GeSe with an amorphous structure, one Ar atom, at one cell's bottleneck, in a ring of 7 Ge and 6 Se atoms, centred 2.15 Å from the nearest atom of the undisturbed glass, closest contact Ar to Ge 2.80 Å, at the transition state
functional: r²SCAN+rVV10
remark: a learned potential made the glass; bonds of the glass change
harmonic wavenumber of the guest with the glass held still (highest mode): 210 cm-1
harmonic wavenumber of the guest with the glass held still (2nd highest mode): 190 cm-1

antipolar orthorhombic (Pbca) Hf₀.₇₅Zr₀.₂₅O₂ doped with 12.5 cat.% Al, charge-compensated by oxygen vacancies on 3.12% of the O sites, 0 GPa, Hf₂₁Zr₇Al₄O₆₂ quasirandom supercell, single configuration
functional: r²SCAN+rVV10
remark: not checked against measurements
shortest edge of the pseudocubic cell: 5.000 Å
middle edge of the pseudocubic cell: 5.065 Å
longest edge of the pseudocubic cell: 5.159 Å

Zn4SeS3 (P-43m), Ni on Zn's site, an ordered alloy
functional: HSE06 hybrid DFT
distance from the Ni atom to its nearest neighbour, S (charge 0): 2.30 Å
displacement of the Ni atom from the lattice site (charge 0): 0.13 Å
distance from the Ni atom to its nearest neighbour, S (charge -1): 2.30 Å
displacement of the Ni atom from the lattice site (charge -1): 0.13 Å

uncovered Ge(100)-p(2×2) with buckled surface dimers, reaction SiH2(NEt2)2 → SiH2(NEt2)* + NEt2* (dissociative adsorption), surface cell area 1.28 nm²
functional: HSE06-D3(BJ)//r²SCAN+rVV10
remark: r2SCAN+rVV10 missed its lab check on barriers; crowded by its periodic images
activation barrier (from the adsorbed state): 0.52 eV
transition-state energy (relative to the separated reactants): -1.05 eV
reverse barrier: 0.39 eV
overall barrier (largest rise from any state to a later one): 0.52 eV

monoclinic HfO2(001) on amorphous SiO2, Si atom (bonded to 1 H at 1.46 Å and 3 O at 1.60 to 1.64 Å; bonded to the added H; 1.8 Å into the amorphous SiO2 from the interface) at interstitial H (charge -1; 3.1 Å into the amorphous SiO2 from the interface) in a stack
functional: HSE06 ΔSCF
remark: atoms' shifts narrowly missed their lab check; one small model of the interface; the frozen core made Si's shifts 12% too large in test molecules
core-level Si 2p binding-energy shift (relative to the mean line inside the amorphous SiO2 without the defect): -1.27 eV

amorphous In-Ga-Zn-O (In:Ga:Zn = 2:1:2), O atom (bonded to 1 Ga and 3 Zn; 3.50 Å from the defect) at interstitial H (charge +1; as a hydroxyl; nearest metals Zn at 2.5 Å, Zn at 2.6 Å, In at 2.8 Å, In at 2.8 Å and In at 3.2 Å)
functional: r2SCAN meta-GGA
remark: such values missed their lab check; a learned potential made the glass; includes a lasting rearrangement of the glass
quadrupole coupling C_Q of ¹⁷O: 3.90 MHz
field-gradient asymmetry η: 0.41

clausthalite (lead(II) selenide), Te_Se, each chemical potential set to the energy per atom of the pure element
functional: HSE06 hybrid DFT
remark: not checked against measurements
formation energy with Fermi level in mid gap: 0.47 eV
most stable charge with Fermi level in mid gap: 0.00 e
formation energy with Fermi level at valence band top (charge 0): 0.47 eV

SiGe:Mn (F-43m, N_Mn = 7.3×10²⁰ cm⁻³, 3.12% of Si sites), ordered alloy, periodic dopants in charge state q = 0, undoped lattice parameters from r2SCAN, w/o SOC
functional: r2SCAN meta-GGA
remark: not checked against measurements; its carriers are neither clearly free nor bound; the valence band edge is ill-defined
shift on doping of the lowest level into which the valence band edge splits (majority spin): -0.402 eV
spectral weight of the lowest level into which the valence band edge splits (majority spin): 47 %
shift on doping of the second-lowest level into which the valence band edge splits (majority spin): 0.587 eV
spectral weight of the second-lowest level into which the valence band edge splits (majority spin): 50 %

cobalt metal (P6₃/mmc, No. 194), step running along the [0001] direction on the (10-10) facet, monolayer-high step on the unreconstructed (4-1-30) vicinal surface, 8.6 Å wide terraces with closely spaced top two planes, PBEsol minimum-energy edge termination with 7-fold coordinated Co as its least coordinated atom
functional: GGA-PBEsol
lowering of the step energy by relaxation (per period): 55 meV
number of missing neighbours per period (within 2.92 Å, beyond the terraces'): 3
step period: 3.96 Å
step height: 2.13 Å

iridium (Fm-3m, No. 225), pair of substitutional manganese (replacing iridium) and interstitial carbon atoms, supercell with 108 lattice sites
functional: RPBE on rescaled r²SCAN geometries
remark: not checked against measurements; the functionals find different magnetic states; only an order of magnitude, with no vibrational entropy
log10 of the equilibrium pairing constant (the pairs' concentration over the product of the lone atoms', all per host atom, in dilute solution at 100 °C): 4.8
log10 of the equilibrium pairing constant (the pairs' concentration over the product of the lone atoms', all per host atom, in dilute solution at 400 °C): 3.1

beta-Ga2O3 (C2/m), Al on Ga's site next to Ca on Ga's site, charge 0, spin 1/2, on the Ga site with 6 O at a mean 2.00 Å and the Ga site with 6 O at a mean 2.00 Å, about C1 symmetry, nucleus: Ga with 4 O at 1.83 to 1.87 Å, 4.19 Å from the atom with the most spin
functional: HSE06 hybrid DFT
remark: the isotropic part lacks core polarization
principal ⁶⁹Ga hyperfine value (smallest in size): -4.14 MHz
principal ⁶⁹Ga hyperfine value (middle in size): -9.05 MHz
principal ⁶⁹Ga hyperfine value (largest in size): -9.61 MHz

wurtzite GaN (P63mc), Sn on Ga's site next to interstitial F, charge +1, spin 1/2, about C1 symmetry, nucleus: F with 1 Ga at 1.90 Å, 1 N at 2.16 Å and 1 Sn at 2.23 Å, part of the defect, 2.16 Å from the atom with the most spin
functional: r²SCAN on HSE06 geometries
net spin on the atom (in its Voronoi cell): 0.063 electrons

indium gallium oxide (amorphous, 1 In per 5 Ga), O atom (bonded to 1 In and 2 Ga; to 1 In and 3 Ga without the defect; 3.32 Å from the defect) at an O vacancy (charge +2; the missing O was bonded to 3 Ga; nearest metals Ga at 2.1 Å, Ga at 2.3 Å, Ga at 2.7 Å, Ga at 2.7 Å and Ga at 3.8 Å)
functional: r2SCAN meta-GGA
remark: such values missed their lab check; a learned potential made the glass
quadrupole coupling C_Q of ¹⁷O: 3.99 MHz
field-gradient asymmetry η: 0.44

gallium zinc oxide (amorphous, 1 Ga per 5 Zn), O atom (neighbours Zn at 2.00 Å (which has 4 O), Zn at 2.01 Å (4 O), Zn at 2.05 Å (4 O), Zn at 2.06 Å (4 O); 2.86 Å from the defect) at an O vacancy (charge +2; the missing O was bonded to 1 Ga and 3 Zn; nearest metals Zn at 2.2 Å, Zn at 2.4 Å, Zn at 2.8 Å, Ga at 2.9 Å and Ga at 3.1 Å)
functional: LAK ΔSCF on r²SCAN geometries
remark: not checked against measurements; a learned potential made the glass; includes a lasting rearrangement of the glass; without the cell's charged background, about 0.2 eV higher per unit of positive charge
core-level O 1s binding-energy shift (relative to its element's mean in the defect-free film): -0.03 eV

gaseous As(SiH3)2, name: bis(silyl)arsenic
functional: G0W0@ωB97X-D3(BJ)//ωB97X-D3(BJ)
remark: not checked against measurements
binding energy of occupied level 7 (counted from the highest, with levels of like energy grouped): 13.1 eV
binding energy of occupied level 8 (counted from the highest, with levels of like energy grouped): 16.5 eV
binding energy of occupied level 9 (counted from the highest, with levels of like energy grouped): 16.9 eV
binding energy of occupied level 10 (counted from the highest, with levels of like energy grouped): 17.8 eV
binding energy of occupied level 11 (counted from the highest, with levels of like energy grouped): 19.7 eV
binding energy of occupied level 12 (counted from the highest, with levels of like energy grouped): 20.2 eV

WO₃ with an amorphous structure, reaction W-O + H2 → W-H + H-O of one molecule with one W-O bond, at one 1.7 Å bond picked for a low product, with the attacked W bonded to 4 O, and the leaving O to 1 W, before the molecule comes
functional: r²SCAN+rVV10
remark: a learned potential made the glass; its cells are open ones, with large voids
Bader charge of the attacked W: 2.89 e
Bader charge of the leaving O: -0.84 e

gas-phase reaction of IrH(CO)₃ with SiH₂Cl₂ giving the oxidative-addition product IrH(SiH₂Cl)Cl(CO)₃
functional: ωB97X-D3(BJ)
reaction entropy at 298 K and 1 bar: -171.4 J/(mol K)
zero-point contribution to the reaction enthalpy: 7.0 kJ/mol

the reaction SiCl2I2* → SiClI2* + Cl* on Si-terminated HfSi(210) (axes b < c < a)
functional: harmonic transition-state theory on rev-vdW-DF2
remark: this method missed its lab check on barriers; it probably has a faster way to split
log10 of the backward rate constant in s⁻¹ (300 °C, per site at unit coverages): 1.0
log10 of the reaction probability per collision from the gas (300 °C): 0.0

clean m-ZrO₂(-111), etch step *Zr + *OH + HBr(g) → *Zr-Br + H2O(g) (HBr turning OH into H2O; once the site has reacted with 1 HBr), surface unit cell of 1.33 nm²
functional: r²SCAN+rVV10
remark: not checked against measurements; a higher saddle may lie on the way
overall barrier (largest rise from any state to a later one, desorption included): 0.54 eV

clean (111) face of In₂O₃ in the bixbyite structure, etch step CH2F2(g) → CH2F (on 1 O) + F (on 2 In) (CH2F2 breaking its C-F bond), 1.78 nm² supercell
functional: RPBE//r²SCAN+rVV10
remark: not checked against measurements
activation barrier (from the adsorbed state): 1.57 eV
transition-state energy (relative to the separated reactants): 1.56 eV
reverse barrier: 2.82 eV

gallium(III) phosphide, Si_Ga-Cd_Ga complex, charge 0, Cs symmetry, local vibrational mode: the 3rd highest of 3
functional: r2SCAN meta-GGA
share of the mode's kinetic energy (on the defect's Si): 0.54
share of the mode's kinetic energy (on a P 2.30 Å from the defect's Si, the higher in share of 2 such): 0.19
share of the mode's kinetic energy (on a P 2.30 Å from the defect's Si, the lower in share of 2 such): 0.18
share of the mode's kinetic energy (on a P 2.24 Å from the defect's Si): 0.02
angle of the motion from a ⟨110⟩ direction (for the defect's Si): 0 degrees

pentatitanium trisilicide (P6₃/mcm, No. 193), Mn₅Si₃-type, uniaxial tension along [10-10], other stress components relaxed
functional: r2SCAN meta-GGA
remark: this method missed its lab check; in r2SCAN an instability sets in before the peak
ideal tensile strength (first peak of the true stress): 31.0 GPa
ratio of the ideal strength to the Young's modulus: 0.124

H_i near a-Al₂O₃ on β-Ga₂O₃(-201), 0.2 Å into the β-Ga2O3 from interface 1, bonded to 1 O at charge +1, bonded to 3 Al at charge -1
functional: HSE06 hybrid DFT
remark: one site in one model; this method missed its lab check
isotropic H-1 hyperfine coupling of the atom with the most spin (charge state 0): 843.2 MHz

bare Ru(0001), band of the rock of CH3 bonded to C (the 2nd highest in wavenumber of 5 such; 2 modes per cell) at the reacting site after the step SiH3(NiPr2) → SiH3* + NiPr2*, 1.0 nm² cell
functional: rev-vdW-DF2
remark: not checked against measurements; the product may have lower forms
infrared intensity (per cell, field normal to the surface): 2.4 km/mol

S diffusion in bulk Cu
functional: rev-vdW-DF2
remark: the same calculation in r2SCAN missed its lab check
activation energy including any defect formation: 1.44 eV

SiGe:S (F-43m, N_S = 7.3×10²⁰ cm⁻³, 3.12% of Si sites), ordered alloy, periodic neutral dopants on -43m-symmetry sites, pristine r2SCAN cell, no SOC
functional: HSE06 on r²SCAN geometries
remark: not checked against measurements; another form is close in energy, and other methods may prefer it; its carriers are neither clearly free nor bound; the conduction band edge is ill-defined
shift on doping of the lowest level into which the conduction band edge splits: -0.368 eV
spectral weight of the lowest level into which the conduction band edge splits: 31 %
shift on doping of the second-lowest level into which the conduction band edge splits: 0.002 eV
spectral weight of the second-lowest level into which the conduction band edge splits: 35 %
shift on doping of the third-lowest level into which the conduction band edge splits: 0.190 eV
spectral weight of the third-lowest level into which the conduction band edge splits: 32 %

magnesia, Ba_Mg, charge-neutral
functional: HSE06 (partly with r²SCAN force constants) + T-matrix
remark: not checked against measurements
lowest resonant phonon-scattering frequency (sharp or broad, from the scattering phase shifts): 3.3 THz

Al3Sc (Pm-3m), randomly placed Rh atoms on Al sites, 2.9 per 100 lattice sites, or 4% of the Al sites
functional: GGA-PBEsol
typical distance from Rh to the nearest Rh: 5.18 Å
typical distance from Rh to the nearest Sc: 2.90 Å
typical distance from Rh to the nearest Al: 2.73 Å
typical distance from Sc to the nearest Sc: 4.03 Å
typical distance from Sc to the nearest Al: 2.86 Å
typical distance from Al to the nearest Al: 2.86 Å

bare (0001)-oriented β-Si₃N₄ surface, C atom (bonded to O and 2 C, and to N of the surface; one of 2 alike) of intact adsorbed hexafluoroacetylacetone (enol), at a coverage of 0.67/nm²
functional: HSE06 ΔSCF on r²SCAN+rVV10 geometries
remark: not checked against measurements; the surface is metastable, as it has a lower form; at best metastable, as a reacted form is lower
core-level C 1s binding-energy shift (relative to C bonded to O and 2 C in gaseous Hhfac, a mean over 2 such atoms): -0.40 eV

bilayer of GaSe-type GaInSe2 (Se-In-Ga-Se from the bottom) on GaSe-type GaInSe2 (Se-Ga-In-Se from the bottom) in AbbA BccB stacking, stacking order: bottom → top, anions: uppercase
functional: DFT-LDA
remark: not checked against measurements
valence band maximum relative to the vacuum above: -5.598 eV
conduction band minimum relative to the vacuum above: -4.520 eV

Sr-substituted rocksalt CaO (8 Sr_Ca per 16-f.u. cell), quasi-random site occupation (one cell), zero-stress geometry
functional: GGA-PBEsol
remark: not checked against measurements
energy relative to 0.5 rock-salt CaO + 0.5 rock-salt SrO: 66.8 meV per formula unit

gas-phase ligand exchange between IrCl(CO)₃ and SiH₂Cl₂ to form IrH(CO)₃ and SiHCl₃
functional: transition-state theory with Eckart tunneling on r²SCAN-D4//ωB97X-D3(BJ)
remark: not checked against measurements
log10 of the rate constant in cm³ molecule⁻¹ s⁻¹ (100 °C, high-pressure limit): -19.3
log10 of the rate constant in cm³ molecule⁻¹ s⁻¹ (200 °C, high-pressure limit): -18.5
log10 of the rate constant in cm³ molecule⁻¹ s⁻¹ (300 °C, high-pressure limit): -17.9
log10 of the rate constant in cm³ molecule⁻¹ s⁻¹ (400 °C, high-pressure limit): -17.5